Calculated properties

- intermetallic Nb6Mo5Ru (space group Immm): r2SCAN V/N 17 Å³ per atom